Formula, Symmetry, System, Functional, Result
Pd₃S₂, #155, -, PBEsol, lowest optical phonon at the zone centre (negative if imaginary) 120.1 cm⁻¹
Cl₂F₄ScTl, #12, -, PET-MAD-S 1.6 (machine-learned potential), formation energy -2.62 eV/atom
NaO₂Tb, #141, "under biaxial strain of +1% in the (001) plane, other dimensions fixed", PBEsol, net magnetic moment 1.50 μB/atom
Se₅TeZr₃, #156, -, r2SCAN+rVV10, formation energy -1.49 eV/atom
CdCsLiO₂, #156, -, MACE-MPA-0 (machine-learned potential), formation energy -1.32 eV/atom
Hg2As3Br, C2/c, -, PBEsol, formation energy -0.18 eV/atom
NiMgS2, P-4m2, -, PBEsol+DMFT, computed band gap 0.00 eV
MoSe₄V, #187, -, HSE12s, largest spin moment on one atom 1.322 μB